Calculated properties

Task: estimate the PBEsol result for Cu2InGaSe2Te2 (#5) (+1.5% biaxial strain in the (001) plane).
Answer: lowest optical phonon at the zone centre (negative if imaginary) 54.82 cm⁻¹